According to PET-OMAD-S (machine-learned potential), rock-salt TaC (Fm-3m) has a formation energy per atom of -0.69 eV atom⁻¹. As measured, TaC (Fm-3m) has a formation enthalpy of -34 kcal/mol (cubic face-centered).
At the B1WC level, Zn substituting for Hg in Cu2HgGeS2Se2 (Fmm2) (1 in 4) shows a calculated largest energy gap near the Fermi level of 0.875 eV and a calculated energy of the lowest unoccupied state relative to the highest occupied state of 0.875 eV.
At the DFT (r2SCAN) level, AgCuIn₂Bi₂ intermetallic (F222, No. 22) shows a length of lattice vector a of 5.623 Å, a b lattice parameter of 9.856 Å and a lattice parameter c of 10.23 Å.
According to hybrid DFT (HSE06), the (100) facet of calcium yttrium zirconium nitride (CaY₃Zr₂N₆) (C2/m, No. 12) (21.3 Å thick film) (remark: doubtful: it includes the strain energy of another functional's geometry) has a surface energy γ of 1.29 J m⁻².
At the DFT (r2SCAN) level, a neutral Zr-on-Te antisite (next to 4 Zr) in a sheet of ZrTe3 (32-atom cell) shows a thickness excluding van der Waals radii of 6.804 Å, an average outward relaxation of the first-neighbor shell around the defect of 0.200 Å and a greatest distance moved by any host atom of 0.267 Å.
According to DFT (LDA), a sheet of 1T-PtSe2 (P-3m1) (1 layer) has a formation energy per atom of -0.33 eV atom⁻¹.
At the HSE03 level, the (101̄0) facet of magnesium hafnium nitride (MgHfN₂) (R3̄m, No. 166) (3.7 Å thick film) shows a calculated E_gap of 1.16 eV.
At the mBEEF level, a (110)-oriented film of ScPd intermetallic (~9 Å thick, outermost Sc replaced by Hf) shows an average DOS within approximately ±0.2 eV of the Fermi level of 0.812 states/eV per atom.
At the DFT (r2SCAN) level, the (001) facet of calcium platinum hydride (CaPtH₄) (Immm, No. 71) (10.2 Å thick film) shows an IP of 6.34 eV.
According to DFT-PBEsol, a neutral W vacancy in tungsten molybdenum nitride (WMo₅N₃) (P3m1, No. 156) (simulation box of 36 atoms) has an average DOS within approximately ±0.4 eV of the Fermi level of 0.578 states/eV per atom.
According to hybrid DFT (HSE06), the (100) SnZn₂SiAs₄ surface (I4̄2m, No. 121) (8.5 Å thick film) has a surface energy γ of 0.81 J m⁻².
According to r2SCAN+rVV10, Mo substituting for Cd in CdAs2 (I4122) (1 in 16) (remark: doubtful: it includes the strain energy of another functional's geometry) has a substitutional energy of 2.64 eV.
At the hybrid DFT (HSE06) level, the (100) surface of MnGaB (Cmmm) (8.4 Å film) (remark: doubtful: it includes the strain energy of another functional's geometry) shows a surface energy γ of 0.61 J m⁻².
At the PBEsol+DMFT level, the (100) facet of W₄Mn intermetallic (I4/m, No. 87) (6.9 Å thick film) shows a calculated E_gap of 0.00 eV.
According to DFT-PBEsol, the (101) facet of Nb₅Cr₄Fe intermetallic (P4/mmm, No. 123) (12.0 Å thick film) has a work function of 3.78 eV.
According to DFT-PBEsol, a neutral O vacancy (site 3 of 4) in Al2Si2O7 (P21/c) (44-atom cell, from the pure elements) has an E_f of 5.21 eV.